Simulation summary

Compound	Symmetry	Case	Functional	Result
monoclinic ReOF₄ (rhenium oxytetrafluoride)	C2/c, monoclinic	(001) surface plane, terminated by F (out of ReF₂) over O, F, Re, 2 F, F, F, ReF (out of ReF₂), F, O, O, F, ReF₂, O, F, F, Re, F, 2 F, 2 F, F, Re, F, F, O, ReF₂ and F	r2SCAN+rVV10	local moment on the rhenium atoms nearest the surface 0.34 μB
Fe8Al2Si	C2/m	(010) surface, ending in Fe8Al2Si over Fe8Al2Si	r²SCAN	local moment on the iron atoms nearest the surface 2.82 μB
orthorhombic MnGaSe₃	Pnma, orthorhombic	(001) surface plane, terminated by Se over Se and Mn	r²SCAN	local moment on the manganese atoms nearest the surface 3.93 μB
rhombohedral GdNi₃	R-3m, rhombohedral	(01-12) surface plane, terminated by 3 Ni over Gd	r²SCAN	local moment on the nickel atoms nearest the surface 0.48 μB; local moment on the gadolinium atoms nearest the surface 7.21 μB
tetragonal Sr₂FeSbO₆	I4/m, tetragonal	(100) surface plane, terminated by 2 O over Sr₂FeSbO₂	r2SCAN+U	local moment on the iron atoms nearest the surface 3.65 μB
rutile-type chromium dioxide	-	(100) surface plane, terminated by O over Cr	r²SCAN	local moment on the chromium atoms nearest the surface 1.59 μB
orthorhombic Ni(O₂)₂F₂	Pca2₁, orthorhombic	(100) surface plane, terminated by O over O and O	r2SCAN+rVV10	local moment on the oxygen atoms nearest the surface 0.56 μB; local moment on the nickel atoms nearest the surface 1.40 μB
monoclinic CuMg₅O₆	C2/m, monoclinic	(131) surface plane, terminated by CuMg₅O₆ over CuMg₅O₆	r²SCAN	local moment on the copper atoms nearest the surface 0.66 μB
monoclinic Cr(BF₄)₂	C2/c, monoclinic	(110) surface plane, terminated by F over 3 F	r2SCAN+U	local moment on the chromium atoms nearest the surface 3.16 μB
hexagonal Gd₂CBr	P6₃/mmc, hexagonal	(10-10) surface plane, terminated by Br (out of Gd₂Br) over 2 Gd (out of Gd₂Br) and 2 C	r²SCAN	local moment on the gadolinium atoms nearest the surface 7.00 μB
monoclinic La₄CuO₇	C2/m, monoclinic	(010) surface plane, terminated by La₄CuO₇ over La₄CuO₇	r²SCAN	local moment on the copper atoms nearest the surface 0.35 μB
trigonal SrCoRuO₆	P312, trigonal	(11-22) surface plane, terminated by a half layer of O over O, a half layer of O and SrCoRu	r2SCAN+U	local moment on the ruthenium atoms nearest the surface 0.34 μB
monoclinic VB₂O₄	C2/c, monoclinic	(100) surface plane, terminated by B over O	r2SCAN+U	local moment on the vanadium atoms nearest the surface 2.11 μB
high-pressure cubic palladium(II) fluoride	-	(100) surface plane, terminated by F over Pd	r²SCAN	local moment on the palladium atoms nearest the surface 0.01 μB
MnPt3O6	Cmmm	(100) surface, ending in half a plane of Pt over 2 O	r²SCAN	local moment on the manganese atoms nearest the surface 3.84 μB
rhombohedral CaCo(CO₃)₂	R-3, rhombohedral	(10-14) surface plane, terminated by O over O and C	r2SCAN+U	local moment on the cobalt atoms nearest the surface 2.60 μB
La3NiAlS7	P63	(11-20) surface, ending in La over La	r²SCAN	local moment on the nickel atoms nearest the surface 1.40 μB
orthorhombic Zr₂Cr₄Si₅	Ibam, orthorhombic	(010) surface plane, terminated by Si over Cr	r²SCAN	local moment on the chromium atoms nearest the surface 2.70 μB
Na2MnP2O7	P-1	(01-1) surface, ending in NaO over O	r2SCAN+U	local moment on the manganese atoms nearest the surface 4.18 μB
D022 VPd₃	-	(001) surface plane, terminated by a half layer of Pd over VPd	r²SCAN	local moment on the vanadium atoms nearest the surface 1.19 μB
orthorhombic Co₅Si	Pmmn, orthorhombic	(130) surface plane, terminated by Co₅Si over Co₅Si	r²SCAN	local moment on the cobalt atoms nearest the surface 1.87 μB
orthorhombic V₂SiO₄	Pnma, orthorhombic	(100) surface plane, terminated by V over 2 O	r2SCAN+U	local moment on the vanadium atoms nearest the surface 1.98 μB
KGdMo2O8	P-1	(01-1) surface, ending in O over 2 O	r²SCAN	local moment on the gadolinium atoms nearest the surface 6.84 μB
cubic YbPd	Pm-3m, cubic	(100) surface plane, terminated by a half layer of Pd over Yb	r²SCAN	local moment on the ytterbium atoms nearest the surface 0.29 μB